Computed values

zinc-blende CoO (space group F-43m); r²SCAN+U; shear modulus: 37 GPa; Young's modulus: 102 GPa [expt.: CoO (Fm-3m): shear modulus 72 GPa (polycrystal, 298 K); CoO (cubic, Fm-3m): Young's modulus 186 GPa (293 K, polycrystal average from single-crystal data)]
Zr2Ni3 (space group Fdd2); r²SCAN; shear modulus: 38 GPa; Young's modulus: 107 GPa
Y2CaGe4O12 (space group #67); r²SCAN; shear modulus: 61 GPa; Young's modulus: 158 GPa
ZrAg2Te3 (space group #12); r²SCAN; shear modulus: 17 GPa; Young's modulus: 44 GPa
ZnMgSe2 (space group #31); r²SCAN+rVV10; shear modulus: 22 GPa; Young's modulus: 59 GPa
OsCd8Hg3Te12 (space group #1); r²SCAN+rVV10; shear modulus: 12 GPa; Young's modulus: 33 GPa
NiYB4 (space group #139); r²SCAN; shear modulus: 148 GPa; Young's modulus: 354 GPa
YRuB2 (space group Pnma); r²SCAN; shear modulus: 115 GPa; Young's modulus: 288 GPa
Be2Lu2GeO7 (space group #113); r²SCAN; shear modulus: 89 GPa; Young's modulus: 226 GPa
SnZrSe4 (space group #164); r²SCAN+rVV10; shear modulus: 21 GPa; Young's modulus: 53 GPa
ZnNi2La2 (space group #71); r²SCAN; shear modulus: 20 GPa; Young's modulus: 54 GPa
Ba2Bi2O5 (space group P21/c); r²SCAN+rVV10; shear modulus: 27 GPa; Young's modulus: 69 GPa